Zn on Al's site next to a vacancy of O in α-Al2O3 (R-3c) (charge +2, spin 1/2, about C1 symmetry, nucleus: O with 4 Al at 1.87 to 1.96 Å, 3.77 Å from the atom with the most spin) was studied in hybrid DFT (HSE06), where its isotropic ¹⁷O hyperfine coupling a equals -3.69 MHz, its axial ¹⁷O hyperfine coupling b (A∥ = a + 2b) equals -4.13 MHz, its quadrupole coupling eQVzz/h of ¹⁷O equals 2.42 MHz, its field-gradient asymmetry η equals 0.38, its net spin on the atom (in its Voronoi cell) equals 0.023 electrons and its net s spin on the atom (in its PAW sphere) equals 0.001 electrons. Within DD-PBE0 on HSE06 geometries, palladium replacing hafnium (Pd_Hf) in m-HfO2 (charge -3, spin 1/2, about C1 symmetry, nucleus: O with 2 Hf at 1.94 to 2.05 Å and 1 Pd at 2.09 Å, 2.09 Å from the atom with the most spin) is found to have an isotropic ¹⁷O hyperfine coupling a of -45.8 MHz, an axial ¹⁷O hyperfine coupling b (A∥ = a + 2b) of -6.78 MHz, a quadrupole coupling eQVzz/h of ¹⁷O of -1.52 MHz and a net spin on the atom (in its Voronoi cell) of 0.042 electrons. Mg on Hf's site next to W on Hf's site in HfZrO4 (Pc) (polar orthorhombic phase, Hf and Zr in alternate (001) planes, charge -1, spin 1/2, about C1 symmetry, nucleus: O with 1 W at 2.06 Å, 2 Zr at 2.17 to 2.30 Å and 1 Hf at 2.29 Å, 2.06 Å from the atom with the most spin) was studied in DD-PBE0 on HSE06 geometries, where its isotropic ¹⁷O hyperfine coupling a equals 0.38 MHz, its axial ¹⁷O hyperfine coupling b (A∥ = a + 2b) equals -4.95 MHz, its quadrupole coupling eQVzz/h of ¹⁷O equals -2.09 MHz and its net spin on the atom (in its Voronoi cell) equals 0.040 electrons. Yttrium replacing zirconium complexed with scandium replacing zirconium (Y_Zr–Sc_Zr) in monoclinic ZrO2 (No. 14) (charge -1, spin 1/2, about C1 symmetry, nucleus: O with 1 Sc at 2.15 Å, 1 Zr at 2.18 Å and 1 Y at 2.36 Å, with the most spin) was studied in hybrid DFT (HSE06) (remark: this charge is never the stable one), where its isotropic ¹⁷O hyperfine coupling a equals -41.7 MHz, its axial ¹⁷O hyperfine coupling b (A∥ = a + 2b) equals -125 MHz, its quadrupole coupling eQVzz/h of ¹⁷O equals -15.5 MHz, its field-gradient asymmetry η equals 0.22, its net spin on the atom (in its Voronoi cell) equals 0.860 electrons and its net s spin on the atom (in its PAW sphere) equals 0.011 electrons.